* SmRu2Si2 (space group I4/mmm), (100) surface, 4.2 Å film: r2SCAN meta-GGA vacuum work function 3.95 eV
* triclinic AgZnAlTe<sub>3</sub> (space group P1, triclinic): DFT (PBEsol) (remark: doubtful) directionally averaged hole effective mass (harmonic mean) 0.601 m_0